Calculated properties

Q: What does DFT (PBE) give for neutral V_In in 2H-CuInO2 (space group P6_3/mmc, No. 194) (32-atom cell, from the pure elements)?
A: The defect formation enthalpy ΔHf is 5.68 eV.

Task: estimate the PBE+D3 result for a two-dimensional structure of Ga2TeSe (space group P3m1, No. 156) (1 layer) (remark: doubtful).
Answer: conduction band minimum below the vacuum level 4.24 eV

Task: estimate the DFT (PBE) result for neutral V_O in α-TeO2 (24-atom cell).
Answer: theoretical widest gap in the density of states around EF 1.583 eV and theoretical E_gap (HOMO-LUMO) 1.583 eV
Measurements on undoped TeO2 (α, P41212) find an optical gap of 3.75 eV.

Q: What does rev-vdW-DF2 give for TaNbCN (space group P3m1, No. 156) (under -0.5% of biaxial strain in the (0001) plane)?
A: The average DOS within approximately ±0.4 eV of the Fermi level is 0.384 states/eV per atom.

Task: estimate the PBE0@PBE result for a (10-10) slab of wurtzite GaP (space group P6_3mc, No. 186) (6.7 Å film).
Answer: ionization potential 6.13 eV
In experiments on GaP (F-43m), the ionisation energy is 6.01 eV.

Q: What does DFT (PBE) give for a thin (0001)-oriented layer of VSi2 (about 8 Å thick, with Nb for the outermost V) (remark: doubtful)?
A: The avg. NN distance rNN is 2.517 Å, the separation of the outermost nuclei along the surface normal is 6.497 Å and the shortest interatomic distance between a substituted site and the remainder of the film is 2.558 Å.

Task: estimate the HSE06@PBE result for the (001) surface of rock-salt MgS (space group Fm-3m) (12.9 Å film).
Answer: theoretical band gap 3.83 eV

Task: estimate the PET-MAD-S 1.6 (machine-learned potential) result for Ti2VC3 (space group Immm, No. 71).
Answer: formation enthalpy -0.90 eV per atom

Task: estimate the DFT-LDA result for Co3NiSi4 (space group R3, No. 146).
Answer: average DOS within approximately ±0.4 eV of the Fermi level 0.336 states/eV per atom

Task: estimate the DFT (PBE) result for the (11-20) surface of RuNiSi4 (space group R-3m) (3.9 Å film).
Answer: theoretical band gap 0.00 eV

Q: What does DFT (r2SCAN) give for neutral Ge_i in Si2GeSn (space group R3m, No. 160) (52-atom cell)?
A: The theoretical E_gap (HOMO-LUMO) is 0.000 eV.

Task: estimate the hybrid DFT (HSE06) result for a (110) slab of CsCl-type ScRh (11.3 Å film).
Answer: workfunction 4.06 eV

Task: estimate the PET-OMat-S (machine-learned potential) result for Sb_Si in Hf2CSi (space group Pmn2_1, No. 31) (1 in 8).
Answer: energy of substitution 0.06 eV

Task: estimate the DFT (PBEsol) result for V2C (space group P-3m1, No. 164).
Answer: theoretical band gap 0.00 eV
In the lab, VC0.5 (alloy, orthorhombic, Pbcn) shows a band gap of 0 eV (a metal, no gap).

Q: What does HSEsol give for α-NaAlO2 (space group R-3m)?
A: The theoretical widest gap in the density of states around EF is 6.683 eV and the theoretical E_gap (HOMO-LUMO) is 6.683 eV.

Q: What does DFT (PBE) give for VO (space group I4/mmm, No. 139)?
A: The largest atomic spin magnetic moment is 2.087 μ_B.